Computed values

DFT (PBEsol) run on Mn at the Σ3 (111)[1-10] symmetric tilt grain boundary (coherent twin) in fcc Ir, substituting for Ir, 3.12 solute atoms per nm² finished: Mn solute magnetic moment = 2.60 Bohr magnetons